Computed values

compound	system	functional	remark	C_Q(⁷¹Ga) [MHz]
amorphous InGaZnO4 of low density (5.53 g/cm³)	Ga atom (bonded to 4 O; 3.93 Å from the defect) at an O vacancy holding one H (charge -1; as H on metal; the missing O was bonded to 3 In and 1 Ga; nearest metals Zn at 1.4 Å, In at 1.8 Å, In at 2.3 Å, Ga at 3.0 Å and Ga at 3.5 Å)	HSE06 on r²SCAN geometries	such values missed their lab check; a learned potential made the glass; metals trap two of the electrons, and in HSE06 such forms are almost never as stable as charge +1; includes a lasting rearrangement of the glass	19.7
a-Ga-Zn-O (cation ratio Ga:Zn = 2:1)	Ga atom (bonded to 4 O; 3.75 Å from the defect) at interstitial H (charge -1; as a hydroxyl; nearest metals Zn at 2.4 Å, Zn at 2.5 Å, Zn at 2.6 Å, Zn at 2.8 Å and Ga at 2.8 Å)	HSE06 on r²SCAN geometries	such values missed their lab check; a learned potential made the glass; metals trap two of the electrons, and in HSE06 such forms are almost never as stable as charge +1; includes a lasting rearrangement of the glass	14.4
a-In-Ga-O (cation ratio In:Ga = 1:5)	Ga atom (bonded to 4 O at 1.85 to 1.88 Å), defect-free, melt-quenched sample 2	HSE06 on r²SCAN geometries	such values missed their lab check; a learned potential made the glass	13.4
a-In-Ga-O (cation ratio In:Ga = 1:1)	Ga atom (bonded to 4 O; 3.72 Å from the defect) at an O vacancy (charge +2; the missing O was bonded to 2 In and 1 Ga; nearest metals In at 2.2 Å, In at 2.4 Å, Ga at 2.8 Å, Ga at 3.1 Å and Ga at 3.4 Å)	LAK on r²SCAN geometries	such values missed their lab check; a learned potential made the glass; includes a lasting rearrangement of the glass	18.9